Calculated properties

compound, space group, system, functional, remark, result
anatase TiO₂ co-doped with 1 Sc and 1 Sb on Ti sites per 16 formula units, -, "lowest arrangement found, stress-free", DFT-LDA, the same calculation in r2SCAN+rVV10 missed its lab check; these methods wrongly put other TiO2 phases below rutile, total energy referenced to the rutile polymorph -12.2 meV per formula unit
In_3 cluster on a 1T-SnS₂ monolayer, -, lowest flat-lying form, r2SCAN+rVV10, -, shortest In-In distance in the cluster 3.88 Å; nearest-neighbour distance to surface S 2.83 Å; net Bader charge of the cluster 1.91 e; sum of the Hirshfeld spin moments of the cluster atoms 0.0 Bohr magnetons; adhesion energy relative to the free cluster frozen in its supported geometry (positive = bound) 5.16 eV
W₂C (ditungsten carbide), #162, "bound O–vacancy pair, with the vacancy on the W site,, O next to 3 W and 1 C", r2SCAN+rVV10 on rescaled r2SCAN geometries, not checked against measurements, "interstitial O–vacancy binding energy without zero-point correction (positive = attractive) 1.38 eV; vacancy trap binding energy for the oxygen interstitial (attraction positive, r2SCAN ZPVE included) 1.39 eV"
clean Ru(0001) surface, -, "surface Ru atom (bonded to 9 Ru, and to Cl and W of the adsorbate; 0.1 Å above the adsorbate-free surface's top heavy atom; one of 2 alike) beside reacted WCl6 (split into Cl4W (on Ru) and 2 × Cl (on Ru)), coverage 0.99 per nm²", r2SCAN+rVV10, other products may be lower, smallest bond length d(Ru–Ru) 2.59 Å; maximum Ru–Ru bond length 2.81 Å; Ru(surface)-Cl(adsorbate) bond distance 2.41 Å; Ru(surface)-W(adsorbate) bond distance 2.74 Å
"hydroxylated α-Al2O3(0001), with 15.3 bridging OH per nm²", -, "reaction O-H* + Al(acac)3 → O-Al(acac)2* + Hacac (first ligand exchange), 1.37 nm² cell", r2SCAN+rVV10, other bonds change too, post-reaction bond distance R(Al-O) of the newly formed bond 1.77 Å
amorphous In-Ga-Zn oxide (In:Ga:Zn = 2:3:1), -, "O atom (neighbours Ga at 1.81 Å (which has 3 O), Ga at 1.88 Å (4 O), Ga at 2.07 Å (4 O); 1.85 Å from the defect) at an O vacancy holding one H (charge 0; as H on metal; the missing O was bonded to 1 In and 2 Ga; nearest metals Ga at 1.7 Å, In at 2.2 Å, Ga at 2.4 Å, Ga at 3.4 Å and Ga at 3.8 Å)", HSE06 on r2SCAN geometries, a learned potential made the glass; this form is never the stable one in HSE06, s-projected atomic spin population (PAW sphere) 0.006 electrons; on-site p spin magnetisation within the PAW radius 0.059 electrons
"a 5-atom Mg cluster on bare Ge(100), with buckled dimers (p(2×2))", -, lowest flat-lying form, r2SCAN+rVV10, an atom lies within the surface; the flat form isn't level, shortest Mg-Mg distance in the cluster 3.02 Å; nearest-neighbour distance to surface Ge 2.60 Å; sum of the Hirshfeld spin moments of the cluster atoms 0.0 Bohr magnetons; adhesion energy relative to the free cluster frozen in its supported geometry (positive = bound) 8.73 eV
BeO, P63mc, "wurtzite structure, in tension along [0001], other stresses relaxed", r2SCAN meta-GGA, -, volumetric strain at a tensile strain of 11.2% 9.2 %; volumetric strain at a tensile strain of 12.5% 10.6 %
t-Hf₀.₅Zr₀.₅O₂:Tb (P42/nmc) with 18.8% Tb on the cation sublattice and 4.69% charge-compensating V_O on the O sublattice, -, "stress-free, one quasi-random Hf13Zr13Tb6O61 cell", r2SCAN meta-GGA, "the same calculation in r2SCAN+rVV10 missed its lab check; the tetragonal cell is distorted, and is tetragonal only on average; nearer to cubic than to tetragonal", one third of the trace of the static dielectric tensor at fixed strain 31.1; smallest principal component of the clamped static dielectric tensor 27.5; intermediate principal static dielectric constant at constant strain 29.1; greatest principal value of the static relative permittivity tensor at zero strain change 36.8
gas-phase protolysis Cu(dmap)2 + HN(CH3)2 → Cu(N(CH3)2)(dmap) + Hdmap, -, "Hdmap: 1-dimethylamino-2-propanol, dmap: 1-dimethylamino-2-propoxide", ωB97X-D3(BJ), -, ΔS_rxn at 298 K and 1 bar 52.3 J/(mol K); zero-point vibrational energy contribution to the heat of reaction -6.1 kJ mol⁻¹
ordered In₀.₂₅Al₀.₇₅As, #215, "Na_{In}, an ordered alloy", r2SCAN with HSE06 band edges + a polaron self-interaction correction, not converged with the cell's size; may be too deep; a charge may not be stable, (-1/-2) thermodynamic transition level above the valence band edge 0.95 eV; (-1/-2) thermodynamic transition level below the conduction band edge 1.20 eV
amorphous In-Zn oxide (In:Zn = 1:3), -, "O atom (bonded to 2 In and 2 Zn; 2.71 Å from the defect) at an O vacancy holding two H (charge +2; as one H on metal and a hydroxyl; the missing O was bonded to 3 In and 1 Zn; nearest metals Zn at 1.7 Å, In at 2.0 Å, In at 2.6 Å, In at 3.0 Å and In at 3.6 Å)", r2SCAN meta-GGA, such values missed their lab check; a learned potential made the glass, C_Q (e²qQ/h) of ¹⁷O -3.06 MHz; EFG asymmetry parameter η 0.11
elementary step SiH₃N(CH₃)₂* → SiH₂N(CH₃)₂* + H* on TaSi₂(101̄2) (Si termination) with CH₃O pre-adsorbed at 7.9 per nm², -, 1.53 nm² cell, RPBE//rev-vdW-DF2, "the surface itself rearranges; the layer rearranges into a lower form than its reference; an adsorbed state may be short-lived; it may split as it lands; the layer has a lower arrangement that the search missed; counts from the reactant's rearranged layer; the top may be too high, as its layer is in a higher form than the reactant's; the search may have missed a lower arrangement of the layer; may include a further rebuilding of the surface; the reactant is unbound in this method, so this means little", Ea from the adsorbed reactant 2.78 eV
interfacial diffusion of H at the Mo(110)/TaN(0001) coincidence interface with Ta-terminated WC-type TaN, -, "matched at 15:14 surface cells, rotated by 0.4°, TaN strained by 1.4% and -0.7%", RPBE, the same calculation in r2SCAN missed its lab check; an idealized interface, "segregation energy, E_seg, with respect to the most stable bulk site in Mo (negative for attraction) -0.76 eV"
splitting of surface-bound Ta(CH₃OH)(CH₃O)(NH₂) into surface-bound Ta(CH₃O)(NH₂) and CH₃OH on the nitrogen-terminated (101̄1) face of the epsilon phase of TaN, -, -, RPBE//rev-vdW-DF2, this method puts whole depositions too far uphill, "surface reaction energy ΔE, each adsorbate in its own cell -0.48 eV"
"Pt transport along the coincidence interface of Rh(111) with α-Al₂O₃(0001), Al-terminated", -, "matched at 3:1 surface cells, rotated by 30°, Al2O3 strained by -2.2% and -2.2%", RPBE, the same calculation in r2SCAN missed its lab check; an idealized interface; the cell's two interfaces act on each other across the thin layer, diffusion barrier of the Pt_RhV_Rh pair along [1̄01] 1.48 eV; diffusion barrier of the Pt_RhV_Rh pair along [12̄1] 1.48 eV